{"compound": "amorphous In-Ga-Zn-O (In:Ga:Zn = 2:3:1)", "system": "O atom (bonded to 2 In and 1 Ga at 1.83 to 2.17 Å), quenched structure 7, no defects", "method": "HSE06 on r²SCAN geometries", "remark": "such values missed their lab check; a learned potential made the glass", "¹⁷O quadrupole coupling constant (C_Q) [MHz]": 5.57}
{"compound": "clean rutile TiO2 (110) surface", "system": "ordered monolayer of the carboxylic acid C3H6O2 (R-COOH → RCOO* + H*, R = ethyl, H* on a surface anion), areal density 3.49 nm⁻², 2-molecule supercell", "method": "r²SCAN+rVV10 on rev-vdW-DF2 geometries", "remark": "not checked against measurements; sensitive to the slab's thickness; protons moved, so the layer isn't quite the equation's product", "SAM formation energy per molecule vs the unfunctionalized surface and gas-phase precursor (negative if exothermic) [eV]": -1.93}
{"compound": "Ru(0001) (clean surface)", "system": "C atom (in C6H14NSi; bonded to 3 H and C; one of 4 alike) of reacted SiH3(NiPr2) (split into C6H14NSi (on Ru) and 3 × H (on Ru)), adsorbate coverage of 0.99 per nm²", "method": "r²SCAN ΔSCF on r²SCAN+rVV10 geometries", "remark": "not checked against measurements; other products may be lower", "initial-state part of the C 1s XPS chemical shift relative to carbon with 3 H and one C as bonded neighbors in SiH3(NiPr2) vapor (work function of the surface before adsorption added) [eV]": 0.83}
{"compound": "diamond-cubic Ge", "space_group": "Fd-3m", "system": "Cd on Ge's site, in its lowest form at each charge", "method": "HSE", "variation in defect formation energy with Fermi level at the top of the valence band, charge state -2, isotropic volume change of -1.5% [meV]": 88, "variation in defect formation energy with Fermi level at the top of the valence band, charge state -2, isotropic volume change of +1.5% [meV]": -88, "strain-induced change in formation energy of the defect in charge state -2 with the Fermi level at the valence band maximum, most favourable orientation, (001) biaxial strain of -2% [meV]": -60, "strain-induced change in formation energy of the defect in charge state -2 with the Fermi level at the valence band maximum, most favourable orientation, (001) biaxial strain of +2% [meV]": -521, "ΔE_form (-1% strain, uniaxial stress ∥ [110], q = -2, EF at VBM, most stable orientation) [meV]": -100, "ΔE_form (+1% strain, uniaxial stress ∥ [110], q = -2, EF at VBM, most stable orientation) [meV]": -126}
{"compound": "wurtzite AlN", "space_group": "P63mc", "system": "Ru on Al's site, charge 0, spin 1/2, about C1 symmetry, nucleus: Al with 4 N at 1.88 to 1.89 Å, 3.15 Å from the atom with the most spin", "method": "PBEsol on HSE06 geometries", "remark": "the isotropic part lacks core polarization", "isotropic hyperfine parameter a for ²⁷Al [MHz]": 19.4, "²⁷Al anisotropic hyperfine constant b (A∥ = a + 2b) [MHz]": 1.08}
{"compound": "amorphous In-Ga-Zn oxide (In:Ga:Zn = 5:1:3)", "system": "In atom (bonded to 6 O at 2.16 to 2.23 Å), defect-free, quenched sample 5", "method": "HSE06 on r²SCAN geometries", "remark": "such values missed their lab check, which had only other elements; a learned potential made the glass", "indium-115 quadrupolar coupling C_Q [MHz]": 120}
{"compound": "Cu(100) slab, initially bare, with F surface coverage of 1.0 atoms per square nanometre", "system": "reaction 1/2 F2(g) → F(surface), 1.01 nm² supercell", "method": "r²SCAN+rVV10", "remark": "this method missed its lab check", "average reaction energy from zero to this coverage [eV]": -3.31}
{"compound": "dissociation RuF5* → RuF4* + F* on the mixed Ru/Si-terminated RuSi(110) surface (CsCl structure) precovered with 7.2 CH3 per nm²", "system": "supercell area of 0.97 nm²", "method": "harmonic transition-state theory on r²SCAN+rVV10//rev-vdW-DF2", "remark": "the same calculation in rev-vdW-DF2 missed its lab check on clean surfaces' barriers; the saddle has no imaginary mode on a rigid slab; the surface itself rearranges; the layer rearranges into a higher form than its reference, and a lower one may exist; the saddle is mainly another motion than the bond's breaking; may be too fast, as any rise to the separated fragments isn't counted", "common logarithm of the reaction probability per surface collision from the gas phase at 300 °C, layer blocking not included": 0.0}
{"compound": "molybdenum", "space_group": "Im-3m, cubic", "system": "atomic bromine adsorbed on the (110) surface, surface: vicinal (5 4 -1) (no reconstruction), step-edge direction: [1-11], terrace width: 11.5 Å, coverage: 1 Br per 8.1 Å of step, adsorption site: step, coordination: 2 Mo (step edge) + 1 Mo (terrace)", "method": "GGA-PBEsol", "height h above the ideal (unrelaxed) step edge [Å]": 1.96, "in-plane offset Δx from the unrelaxed step edge in the step-down direction [Å]": -0.75, "shortest Br-Mo interatomic distance [Å]": 2.60}
{"compound": "attack of HF2⁻(aq) that breaks the Sc–O bond of Sc(OH)2(H2O)-OSi(OH)3 (a cluster representing scandium silicate)", "system": "3 extra explicit H2O, [etchant] = 1 M, incoming ligand coordinates to the metal first", "method": "ωB97M-V/SMD//B3LYP-D4", "remark": "this method missed its lab check; the metal has fewer neighbors than in many solids, so may react far more easily than its film; the metal may hold too few waters; ωB97M-V's barriers on metals are below measured ones; forms with a further bridge, which can be much lower, were left out", "ΔG‡(25 °C, largest rise from reactants or any earlier minimum) [kJ/mol]": 46.0, "log10(k_Eyring/s⁻¹) per bond at 25 °C with 1 mol/L etchant": 4.7}
{"compound": "a-Al2SiO5", "system": "reaction Si-O + H2 → Si-H + H-O of one molecule with one Si-O bond, one bond chosen as representative, 1.61 Å long, coordination 4 O at the attacked Si and 2 Si at the leaving O, angle at that O 144°", "method": "r²SCAN on r²SCAN+rVV10 geometries", "remark": "the same calculation in r2SCAN+rVV10 missed its lab check on reaction energies; a learned potential made the glass; the search is unsure in glasses with a metal", "E(product) − E(empty glass) − E(free molecule) [eV]": 1.64}
{"compound": "diamond(001)-2×1 with H on all other surface sites", "system": "reaction BH2* → BH* + H* (decomposition of an adsorbed fragment; the group's H moves to a surface C atom that is bonded to its site) at the two atoms of one dimer (C-BH2 and bare C), 1.01 nm² supercell", "method": "ωB97M-V//r²SCAN+rVV10", "remark": "r2SCAN+rVV10 missed its lab check on barriers; other bonds change too; the surface rearranged as it relaxed", "ΔE‡_rev [eV]": 0.86}
{"compound": "cubic boron arsenide", "space_group": "F-43m, cubic", "system": "Be_{B}-As_{B}, minimum-energy configuration at every charge state", "method": "HSE", "remark": "not checked against measurements", "variation in defect formation energy with Fermi level at the top of the valence band, charge state +1, isotropic volume change of -1.5% [meV]": 301, "variation in defect formation energy with Fermi level at the top of the valence band, charge state +1, isotropic volume change of +1.5% [meV]": -294, "strain-induced change in formation energy of the defect in charge state +1 with the Fermi level at the valence band maximum, most favourable orientation, (001) biaxial strain of -2% [meV]": 696, "strain-induced change in formation energy of the defect in charge state +1 with the Fermi level at the valence band maximum, most favourable orientation, (001) biaxial strain of +2% [meV]": -416, "ΔE_form (-1% strain, uniaxial stress ∥ [110], q = +1, EF at VBM, most stable orientation) [meV]": 205, "ΔE_form (+1% strain, uniaxial stress ∥ [110], q = +1, EF at VBM, most stable orientation) [meV]": -105}
{"compound": "ordered Ga0.75Al0.25P", "space_group": "P-43m, cubic", "system": "Si_{i} center, atomically ordered alloy, growth limit most favourable to defect formation, silicon chemical potential of 0 eV measured from the element", "method": "r²SCAN with HSE06 band edges", "remark": "a lower state may be missing; the guest may have taken a host atom's site; not checked against measurements", "defect formation energy of the 0 charge state for EF at the valence band edge [eV]": 4.52, "defect formation energy of the -2 charge state for EF at the valence band edge [eV]": 8.49, "defect formation energy at mid-gap [eV]": 4.52}
{"compound": "Si0.5Ge0.5(100)-(2×1), with one Cl on each dimer atom", "system": "one impact of a neutral 50 eV Kr atom, incident along the normal, on a line that passes 0.53 Å from Cl 2.0 Å above the top and 1.22 Å from Ge at the top, slab at 0 K, depths below the host's highest atom, negative above it", "method": "r²SCAN molecular dynamics", "remark": "one trajectory, not a mean", "kinetic energy of the substrate at t = 35.6 fs [eV]": 16.16, "kinetic energy of the substrate at t = 48.1 fs [eV]": 32.95, "kinetic energy of the substrate at t = 110 fs [eV]": 19.71, "kinetic energy of the substrate at t = 201.1 fs [eV]": 8.76, "kinetic energy of the substrate at t = 297.1 fs [eV]": 12.02, "kinetic energy of the substrate at t = 417.1 fs [eV]": 8.62}
{"compound": "amorphous Ga2O3", "system": "O atom (bonded to 3 Ga at 1.82 to 1.98 Å) (the lower in coupling of 2 such), quenched structure 5, no defects", "method": "HSE06 on r²SCAN geometries", "remark": "such values missed their lab check; a learned potential made the glass", "¹⁷O quadrupole coupling constant (C_Q) [MHz]": 4.73}
{"compound": "bare (-111)-oriented monoclinic ZrO2 surface", "system": "ordered monolayer of the alcohol C4H10O (R-OH → RO* + H*, R = butyl, H* on a surface anion)", "method": "rev-vdW-DF2", "remark": "not checked against measurements; a small difference, which magnifies errors; at one density or more, protons moved, so the layer isn't quite the equation's product", "grafting energy per additional molecule between grafting densities of 2.25 and 4.51 nm⁻² (negative = favourable) [eV]": -1.3}
{"compound": "indium substituting for aluminum near the interface of amorphous Al2O3 on amorphous In3GaZn2O8", "system": "d = 4.5 Å from interface 2 into a-Al2O3, local coordination 5 × O", "method": "HSE", "remark": "one site in one model", "spin-only total magnetic moment of the supercell, charge state 0 [μB]": 0.00, "length of the shortest bond formed by the In atom, with O, charge state 0 [Å]": 2.015, "intrinsic atomic orbital charge, In atom, q = 0 [e]": 1.33}
{"compound": "reaction Rh(cod)(Cp)* → Rh(Cp)* + cod* on Rh(111) precovered with 1.3 (Cp) per nm²", "system": "1.57 nm² cell, cod: 1,5-cyclooctadiene", "method": "rev-vdW-DF2", "remark": "DFT didn't follow the whole path", "stretched Rh-C bond length in the TS geometry (bond breaking) [Å]": 2.15, "TS imaginary mode frequency with a frozen slab (absolute value) [cm-1]": 182, "net Bader charge on the adsorbate in the activated complex [e]": 0.10, "ZPVE correction to the forward barrier height [eV]": -0.14}
{"compound": "niobium trialuminide", "space_group": "I4/mmm, tetragonal", "system": "Ca_{Al} center, lowest-energy inequivalent site", "method": "PBEsol on r²SCAN geometries", "remark": "not checked against measurements", "dissolution energy of Ca with elemental bulk Ca and Al as reference states [eV]": 2.34}
{"compound": "Au substituting for Cu in amorphous Cu50Zr50", "system": "averaged over sites", "method": "r²SCAN", "remark": "not checked against measurements; a learned potential made the glass", "substitutional formation energy referenced to bulk Au and bulk Cu [eV]": -0.72}
{"compound": "bare a-Al2O3 surface", "system": "Cl atom (bonded to Ti, and to Al of the surface; one of 2 alike) of intact adsorbed TiCl4, adsorbate coverage of 0.90 per nm²", "method": "PBEsol ΔSCF on r²SCAN+rVV10 geometries", "remark": "not checked against measurements; one small patch, and a learned potential made the glass; at best metastable, as a reacted form is lower", "Cl 2p3/2 core-level shift (CLS) from the line of Cl bound to Ti in gas-phase TiCl4 [eV]": -0.74}
{"compound": "amorphous In-Ga-Zn oxide (In:Ga:Zn = 2:1:3)", "system": "Zn atom (bonded to 4 O; 2.83 Å from the defect) at an O vacancy holding two H (charge +2; as one H on metal and a hydroxyl; the missing O was bonded to 2 In and 2 Zn; nearest metals In at 2.1 Å, In at 2.2 Å, Zn at 2.6 Å, Zn at 3.1 Å and Zn at 3.2 Å)", "method": "LAK on r²SCAN geometries", "remark": "such values missed their lab check; a learned potential made the glass", "C_Q(⁶⁷Zn) [MHz]": 15.7}
{"compound": "α-quartz SiO2(0001) with 9.7 geminal silanols per nm²", "system": "band of the bend of OH bonded to Si (the higher in wavenumber of 2 such; 3 modes per cell) at the reacting site after the step O-H* + HfCl4 → O-HfCl3* + HCl, 1.4 nm² cell", "method": "GGA-PBEsol", "remark": "not checked against measurements; the product may have lower forms; rough, from few k-points", "total in-plane IR intensity per cell (both components added) [km/mol]": 180}
{"compound": "ditantalum nitride", "space_group": "P-31m, trigonal", "system": "S_{i} center, S kicks out one N and occupies its site, S2 partial pressure of 1 bar, neglecting compound formation", "method": "RPBE on rescaled r²SCAN geometries", "remark": "not checked against measurements; the lowest interstitial has a host atom off its site, which may take a high barrier to reach; in the undisturbed crystal it would dissolve less, bind to vacancies more strongly and perhaps move faster", "log10 of the equilibrium concentration of dissolved S in atoms per host atom at 100 °C": -39.3, "log10 of the equilibrium concentration of dissolved S in atoms per host atom at 400 °C": -24.2, "log10 of the equilibrium concentration of dissolved S in atoms per host atom at 800 °C": -17.2}
{"compound": "zinc-blende SiC (3C, F-43m) with 3.12% Zn substitution on the Si sublattice (1.5×10²¹ dopants/cm³)", "system": "periodic dopants in charge state q = 0, undoped lattice parameters from r2SCAN, w/o SOC", "method": "r²SCAN", "remark": "not checked against measurements; its carriers are neither clearly free nor bound; the valence band edge is ill-defined", "shift due to doping of the lowest-energy minority-spin level arising from the splitting of the valence band maximum (VBM) [eV]": -0.262, "spectral weight of the lowest minority-spin level formed by the splitting of the top of the valence band [%]": 57, "change in energy with doping of the next-to-lowest level split from the top of the valence band, for minority spin [eV]": 0.596, "minority-spin spectral weight of the second-lowest level of the split valence band edge [%]": 40}
{"compound": "silicon–chlorine bond cleavage by HF in aqueous media on a halogen-etched silicon surface modeled as a Si(SiH3)3–Cl cluster", "system": "without additional explicit water molecules, etchant 1 mol L⁻¹, direct path (no adduct)", "method": "r²SCAN-D4/SMD//B3LYP-D4", "remark": "this method missed its lab check; the change with temperature is unreliable", "log10(k_Eyring/s⁻¹) per bond at 80 °C with 1 mol/L etchant": -9.7}
{"compound": "the reaction Si3H8* → SiH3SiH2SiH2* + H* on Si-terminated Mo3Si(110) precovered with 5.9 I per nm²", "system": "1.35 nm² cell", "method": "harmonic transition-state theory on rev-vdW-DF2", "remark": "this method missed its lab check on clean surfaces' barriers; it may split as it lands; the barrier may be far too high, as the top wasn't joined to the reactant; getting through the layer probably has a higher barrier; no saddle, as the path falls straight to the products", "200 °C forward rate constant, log10(k/s⁻¹)": 2.5, "300 °C forward rate constant, log10(k/s⁻¹)": 4.0, "400 °C forward rate constant, log10(k/s⁻¹)": 5.1}
{"compound": "a Si dangling bond (backed by three C) near the interface of Al2O3 on 4H-SiC(0001)", "system": "0.8 Å into the 4H-SiC from interface 1, the Si face, (0001), of 4H-SiC against Al2O3, total charge 0, reaction: Si• + HCl → Si-Cl + H", "method": "RPBE", "remark": "one path at one site in one model; the path dips below its end; not checked against measurements", "final-state energy relative to the isolated neutral dangling bond and gas-phase HCl [eV]": 1.34}
{"compound": "the aqueous cleavage of the Ge-O bond of Ge(OH)2F-OSiH3 (a cluster model of SiGe's oxide) by OH⁻", "system": "3 further explicit waters, etchant at 1 mol/L, associative path", "method": "LC-ωPBE-D3(BJ)/SMD//B3LYP-D4", "remark": "this method missed its lab check; no saddle was found, so a constrained structure stands in for it; in ωB97M-V/SMD it lies below a neighboring minimum, so is no barrier from that side", "ΔG‡(TS1) vs. separated reactants (Ge–O formation, 25 °C) [kJ/mol]": 1.4}
{"compound": "thermal ALD of platinum on Pt(111) with Pt(CH3)2(CO)2 as the precursor, followed by O2 and then H2", "system": "doses: 10 Pa for 2 s then 100 Pa for 10 s then 100 Pa for 10 s, with 5 s purges", "method": "a mean-field microkinetic model on rev-vdW-DF2 (worse than guessing on published processes)", "remark": "this model missed its lab check; the model has no sink for the precursor's carbon, so any that stays limits growth; no sign that the precursor is stable; saturation is unsure, as dense layers rebuild the surface; the precursor may go on decomposing, so the real window may end far lower; the film may be impure", "highest temperature of the ALD window, scanned from 50 to 400 °C [°C]": 400}
{"compound": "bare CoSi2(111), ending in a Si-Co-Si trilayer", "system": "Cl atom (bonded to Si and Co of the surface) of reacted TaCl5 (split into Cl3Ta (on Co and Si), Cl (on Si) and Cl (on Co and Si)), coverage 0.91 per nm²", "method": "r²SCAN ΔSCF on r²SCAN+rVV10 geometries", "remark": "not checked against measurements; other products may be lower", "ΔEB(Cl 2p3/2) + Φ(adsorbate-free surface), relative to the average over 5 Cl bonded to Ta in gaseous TaCl5 [eV]": -1.97, "initial-state part of the Cl 2p3/2 shift (relative to Cl bonded to Ta in gaseous TaCl5, a mean over 5 such atoms, after adding the adsorbate-free surface's work function) [eV]": 0.54, "final-state (screening) part of the Cl 2p3/2 shift (relative to Cl bonded to Ta in gaseous TaCl5, a mean over 5 such atoms, after adding the adsorbate-free surface's work function) [eV]": -2.51}